Calculated properties

[MACE-MPA-0 (machine-learned potential)] V2Co2Au (space group P4/mbm), (100) surface, 10.2 Å film: surface energy σ = 2.18 J m-2
[rMS-RPBEl] ordered Ge0.3125Si0.6875 (space group P3m1, no. 156), point defect V_Ge⁰ (site 2 of 5), 64 atoms per supercell: calculated gap between the highest occupied and lowest unoccupied levels = 0.000 eV
[r²SCAN] Cd2SSn4Te5 (space group Cmmm, no. 65) (remark: doubtful: the cell and its end members may not have kept one structure): mixing energy relative to Sn2CdS3 and Sn2CdTe3 in the I4/mmm structure = 20.22 meV per atom
[MS-PBEl] MgHfAs (space group Fmmm): average volume per atom = 20.0 Å3/atom
[r²SCAN] Al3AsIn3P5 (space group Pmm2, no. 25), point defect As_P⁰ (site 4 of 5), 24 atoms per supercell: average outward displacement of the defect's nearest neighbors = 0.056 Å, maximum atomic displacement in the host lattice = 0.059 Å
[r²SCAN] Cu4Ni3 (space group C2/m, no. 12), (100) surface, film thickness 10.8 Å: magnetic moment per atom = 0.23 μ_B/atom
[SCAN] MgSeO3 (magnesium selenite) (space group Pnma, no. 62) (remark: doubtful: it includes the strain energy of another functional's geometry): formation energy = -1.86 eV atom⁻¹; vs expt.: MgSeO3 (amorphous): formation enthalpy = -892.22 kJ/mol (298 K)
[rVV10] CrGaSe3 (space group Cc, no. 9): largest on-site spin moment = 2.933 Bohr magnetons